Mg2AlSn (P21/m, #11) by DFT (r2SCAN) => density of states at the Fermi level with spin-orbit coupling 0.23 per eV per atom
ZrCuGeSb (P4/nmm) by DFT (r2SCAN) => density of states at the Fermi level with spin-orbit coupling 0.15 per eV per atom
Ti5NiSn2 (Pm, #6) by DFT (r2SCAN) => density of states at the Fermi level with spin-orbit coupling 0.49 per eV per atom
Y2PdPt3Al2 (P3m1, #156) by DFT (r2SCAN) => density of states at the Fermi level with spin-orbit coupling 0.50 per eV per atom
NiPt2Zn8 (Immm) by DFT (r2SCAN) => density of states at the Fermi level with spin-orbit coupling 0.25 per eV per atom, cohesive energy including spin-orbit coupling 2.75 eV atom⁻¹
La2Co3IrAs4 (P-4m2, #115) by DFT (r2SCAN) => density of states at the Fermi level with spin-orbit coupling 0.48 per eV per atom
Ga5Sn4 (I4/mmm, #139) by DFT (r2SCAN) => density of states at the Fermi level with spin-orbit coupling 0.40 per eV per atom
Pd5AuAs2 (Immm) by DFT (r2SCAN) => density of states at the Fermi level with spin-orbit coupling 0.42 per eV per atom
ThTcI (R-3m) by r²SCAN+rVV10 => density of states at the Fermi level with spin-orbit coupling 0.63 per eV per atom
RhIrB (P21/m, #11) by DFT (r2SCAN) => density of states at the Fermi level with spin-orbit coupling 0.58 per eV per atom, cohesive energy including spin-orbit coupling 6.21 eV atom⁻¹
MoPdAu (I4mm) by DFT (r2SCAN) => density of states at the Fermi level with spin-orbit coupling 0.67 per eV per atom
Na3InU3Se8 (R-3m) by r²SCAN+rVV10 => density of states at the Fermi level with spin-orbit coupling 0.27 per eV per atom
Mg2HfZn3 (P4/mmm, #123) by DFT (r2SCAN) => density of states at the Fermi level with spin-orbit coupling 0.35 per eV per atom, cohesive energy including spin-orbit coupling 2.45 eV atom⁻¹
La6Co2Bi (Immm) by DFT (r2SCAN) => density of states at the Fermi level with spin-orbit coupling 0.85 per eV per atom
Mg3HfPd4 (P4/mmm, #123) by DFT (r2SCAN) => density of states at the Fermi level with spin-orbit coupling 0.46 per eV per atom
CoIr5Ga4 (P4/mmm, #123) by DFT (r2SCAN) => density of states at the Fermi level with spin-orbit coupling 0.26 per eV per atom